Calculated properties

Crystal; Symmetry; System; Theory; Remark; Result
zinc-blende AsGa; F-43m, #216; gallium–vacancy complex (Ga_As–V_As), charge +2, spin 1/2, about Cs symmetry, nucleus: Ga with 3 As at 2.43 to 2.47 Å and 1 Ga at 2.46 Å, 2.46 Å from the atom with the most spin, mean of 2 alike; r²SCAN on HSE06 geometries; probably depends on the cell's size; net spin on the atom (in its Voronoi cell) 0.120 electrons
NiSi; Pnma, #62; Rh dissolved, chemical potentials bounded by the elemental phases or spontaneous vacancy formation, competing compounds not considered; r2SCAN; "this method missed its lab check; may not be converged with the cell's size; this route is in doubt"; "equilibrium activation energy of diffusion by Si vacancies, from its most stable site (Ni-rich) 2.82 eV; equilibrium activation energy of diffusion by Si vacancies, from its most stable site (Si-rich) 5.66 eV"
Al3Sc; Pm-3m, #221; beryllium diffusing by the vacancy mechanism, Al-site species + V_Al pair, chemical-potential range cut off by elemental precipitation or spontaneous vacancies, stability against other compounds not imposed; r2SCAN; "this method missed its lab check; diffusion in real samples may be far faster"; "activation energy of diffusion with equilibrium vacancies (Al-rich) 2.68 eV; activation energy of diffusion with equilibrium vacancies (Sc-rich) 2.02 eV"
gaseous Ta(NtBu)Br2; -; name: dibromo(tert-butylimido)tantalum; binary-encounter-Bethe (BEB) theory on G0W0 levels//ωB97X-D3(BJ); not checked against measurements; "total electron-impact ionization cross section at 10 eV 0.282 Å²; total electron-impact ionization cross section at 12 eV 1.44 Å²; total electron-impact ionization cross section at 15 eV 5.22 Å²; total electron-impact ionization cross section at 20 eV 11.8 Å²; total electron-impact ionization cross section at 30 eV 20.3 Å²; total electron-impact ionization cross section at 50 eV 26.4 Å²"